Crystal & Case & Method & Remark & Result \\
\hline
pristine W(110) & (cyclopentadienyl)tris(dimethylamido)hafnium adsorbed on a full inhibitor layer of aniline (bound by aniline → C6H6N* + ½ H2; 2.7 per nm²), 1.48 nm² cell, gas at 10 Pa & transition-state theory on r2SCAN+rVV10 & not checked against measurements; with estimated vibrations & log10 of the equilibrium fractional coverage of the molecular (non-dissociated) precursor state at 250 °C, ignoring its reactions -6.8 \\
pristine Ru(0001) & reaction [C5H6O2]H* + CoCp2 → [C5H6O2]Co(C5H5)* + CpH (CoCp2 = bis(cyclopentadienyl)cobalt) at a full inhibitor layer of acetylacetone (enol) (bound by Hacac → C5H7O2* + ½ H2; 2.5 per nm²), 1.57 nm² cell, gas at 10 Pa & transition-state theory on optB88-vdW//r2SCAN+rVV10 & not checked against measurements; with estimated vibrations & log10 of net reaction events per site per second at 150 °C, disregarding competing reactions -11.8; log10 of net reaction events per site per second at 250 °C, disregarding competing reactions -9.6; log10 of net reaction events per site per second at 350 °C, disregarding competing reactions -8.1 \\
amorphous HfO2 with 6.7×10¹⁴ OH/cm² & trichloro(cyclopentadienyl)hafnium adsorbed on a full inhibitor layer of butanethiol (bound by BuSH + OH* → C4H9S* + H2O; 3.3 per nm²), 1.19 nm² cell & HSE06-D3(BJ)//r2SCAN+rVV10 & not checked against measurements; includes a rearrangement of the surface; one patch of a glass that a learned potential made & energy change on adsorption of the intact molecule (negative if bound) -1.50 eV \\
amorphous SiO2 with 4.1×10¹⁴ OH/cm² & reaction O-H* + Ru(EtCp)2 → O-Ru(EtCp)* + EtCpH (Ru(EtCp)2 = bis(ethylcyclopentadienyl)ruthenium) at a full inhibitor layer of (dimethylamino)dimethyl(3,3,3-trifluoropropyl)silane (bound by SiMe2(C2H4CF3)(NMe2) + H* → SiC5H10F3* + C2H7N; 2.1 per nm²), 1.45 nm² cell, gas at 10 Pa & transition-state theory on r2SCAN+rVV10 & not checked against measurements; an unconfirmed saddle; one patch of a glass that a learned potential made; the separated products may be too high; the slab has a lower form; with estimated vibrations & log10 of net reaction events per site per second at 150 °C, disregarding competing reactions -27.7; log10 of net reaction events per site per second at 250 °C, disregarding competing reactions -23.0; log10 of net reaction events per site per second at 350 °C, disregarding competing reactions -19.8 \\
pristine Cu(111) & reaction [C4H7O2]* + HfCp(NMe2)3 → NMe2* + [C4H7O2]Hf(C5H5)(NMe2)2* (HfCp(NMe2)3 = (cyclopentadienyl)tris(dimethylamido)hafnium) at a full inhibitor layer of butanoic acid (bound by nPrCOOH → C4H7O2* + ½ H2; 6.1 per nm²), less one molecule per cell,, 1.48 nm² cell, gas at 10 Pa & transition-state theory on r2SCAN+rVV10 & not checked against measurements; a structure isn't fully relaxed; a surface atom is drawn up, over an unknown barrier; from a constrained structure, not a true saddle; with estimated vibrations & log10 A (s⁻¹), reaction from the adsorbed state, 250 °C 12.7; common logarithm of the forward reaction rate coefficient (per second, from the adsorbed state) at 250 °C -22.3 \\
bare (100) face of TiN & MoO2Cl2 adsorbed on a full inhibitor layer of butanoic acid (bound by nPrCOOH → C4H7O2* + ½ H2; 5.6 per nm²), 1.78 nm² cell & r2SCAN+rVV10 & not checked against measurements; the adsorbed precursor is ionized, so this holds only at about one per cell & energy change on adsorption of the intact molecule (negative if bound) -0.79 eV \\
amorphous Si3N4 functionalized with fluorine at 4.3 atoms/nm² and NH at 4.3 groups/nm² & reaction N-H* + Hf(MeCp)2Me(OMe) → N-Hf(MeCp)2Me* + MeOH (Hf(MeCp)2Me(OMe) = methoxo(methyl)bis(methylcyclopentadienyl)hafnium), 1.16 nm² cell, gas at 10 Pa & transition-state theory on r2SCAN+rVV10 & this method missed its lab check on sticking probabilities; its edge-sharing tetrahedra may be unusually reactive; one patch of a glass that a learned potential made; the slab has a lower form; with estimated vibrations & log10 of net reaction events per site per second at 150 °C, disregarding competing reactions -6.1; log10 of net reaction events per site per second at 250 °C, disregarding competing reactions -5.7; log10 of net reaction events per site per second at 350 °C, disregarding competing reactions -5.4; log10 of net reaction events per site per second at 450 °C, disregarding competing reactions -5.1 \\
clean C54-TiSi2(001) & H2 adsorbed on a full inhibitor layer of butanethiol (bound by BuSH → C4H9S* + H*; 5.1 per nm²), 1.57 nm² cell, gas at 10 Pa & transition-state theory on r2SCAN+rVV10 & this method missed its lab check on layers' densities and losses; the slab has a lower form & log10 of the equilibrium fractional coverage of the molecular (non-dissociated) precursor state at 250 °C, ignoring its reactions -7.1 \\